DFT results

Cd₂Pd₅Ag (I4/mmm, tetragonal); PBEsol (remark: doubtful: the cell and its end members may not have kept one structure); ΔE_mix vs. Pm3̄m Ag₃Cd and Pm3̄m Pd₃Cd -31.03 meV per atom